First-principles data

Compound & Symmetry & Theory & Result \\
\hline
Y4IrZn3 & P4/mmm & r2SCAN & energy of formation -0.52 eV/atom \\
Ca2Fe3O8 & P-1 & r²SCAN+U & electron density of states mass 4.3 m_e; effective density of conduction states at 300 K 2.2e+20 per cm³; distance to the next conduction band of its spin 0.14 eV; hole mass 5.0 m_e; hole density of states mass 6.7 m_e; effective density of valence states at 300 K 4.3e+20 per cm³ \\
Ge2Sc3Zn4 & P-62m & r2SCAN & quadrupole coupling size (Ge) 42.7 MHz; highest NQR line (Ge) 7.12 MHz \\
CaSeO3 & P21/c & HSE06 & calculated least direct gap 6.08 eV; calculated band gap with spin-orbit coupling 5.81 eV \\
Co2S2Sc7 & Imm2 & r2SCAN & interband ε2 (3 eV) 11; interband ε2 (5 eV) 7.3 \\
BiIn2Te & R-3m & r²SCAN+rVV10 & colour CIELAB (L*) 86; colour CIELAB (a*) -6; colour CIELAB (b*) 7; colour CIELAB (C*) 9 \\
NdSb2 & Cmce & r²SCAN+rVV10 & interband ε2 (0.5 eV) 42; interband ε2 (0.75 eV) 26; interband ε2 (1 eV) 22; interband ε2 (1.25 eV) 18; interband ε2 (1.5 eV) 14; interband ε2 (2 eV) 11 \\
FrCuS & Cmcm & r²SCAN+rVV10 shifted to the HSE06 gap & calculated onset above band gap 0.00 eV; onset of direct absorption at 10 per μm 2.93 eV; direct absorption at 589 nm 0.00 per μm; efficiency of an ideal solar cell 0.5 μm thick by direct absorption 10.6 % \\